Within AFQMC on cohesion (with the RPA's size correction), ordered BeTe0.5Se0.5 (space group I-42d) is found to have an AFQMC cohesive energy of 3.76 eV atom⁻¹ and a relative correlation contribution to the cohesive energy of 32.2 %.